{"formula": "C-type Y2O3", "case": "Si atom occupying an Y lattice site adjacent to an O monovacancy, charge +3, on the Y site with 6 O at 2.25 to 2.33 Å, atom: Si with 4 O at 1.67 to 1.69 Å, part of the defect", "xc": "PBEsol ΔSCF on r2SCAN geometries", "remark": "such values missed their lab check; the frozen core may make Si's shifts 10 to 20% too large", "Si 2p core-level binding energy shift relative to substitutional Si on the Y site in charge state +1 [eV]": 0.45}
{"formula": "amorphous indium-gallium oxide (1:5 In:Ga)", "case": "O atom (bonded to 1 In and 3 Ga; to 3 Ga without the defect; 2.93 Å from the defect) at an O vacancy holding two H (charge 0; as two H on metals; the missing O was bonded to 3 Ga; nearest metals Ga at 1.9 Å, Ga at 1.9 Å, Ga at 2.1 Å, Ga at 3.1 Å and Ga at 3.6 Å)", "xc": "LAK on r2SCAN geometries", "remark": "such values missed their lab check; a learned potential made the glass", "¹⁷O quadrupolar coupling constant C_Q [MHz]": 4.96}